Computed values

| formula | case | theory | remark | electron injection barrier at the electrode from which the polarization points away [eV] | n-type Schottky barrier with polarisation pointing towards the interface [eV] | hole barrier height for polarization directed away from the interface [eV] | φBp at the interface where P points from the film into the electrode [eV] |
|---|---|---|---|---|---|---|---|
| a shorted capacitor of polar (Pca21) Hf0.5Zr0.5O2 (111) between Ru(0001) electrodes | 6 cation planes thick, ordered alloy, hcp Ru strained to fit the film, abrupt single-domain model, polarization counted from cubic fluorite, with 1/2 O added for each outermost cation at its top interface, polarized away from the top interface | PBEsol with a finer k-mesh on r²SCAN+rVV10 geometries | the same calculation in HSE06 missed its lab check | 1.98 | 1.76 | 2.03 | 2.25 |
| a shorted capacitor of tetragonal (P4mm) BaTiO3 (001) between RuO2-ended SrRuO3(001) electrodes | 25 cation planes thick, ending in BaO, cubic perovskite SrRuO3 strained to fit the film, abrupt single-domain model | LDA on r²SCAN+rVV10 geometries | the same calculation in HSE06 missed its lab check; sensitive to spin; a band edge is near the Fermi level in r2SCAN+rVV10, so carriers may spill into the film | 0.79 | -0.02 | 0.97 | 1.78 |